Simulation summary

- Ge2Si2C (space group R3m), -3% biaxial strain in the (0001) plane: GFN1-xTB (tight binding) calculated band gap Eg 0.0 eV